DFT results

- orthorhombic Ga2 Mn1 Ti1 [Cmmm], +0.75% biaxial strain in the (001) plane: PBEsol largest Ga–ligand distance in the first coordination shell 2.769 Å, lattice strain Δd/d_0 of the (001) planes -0.717 %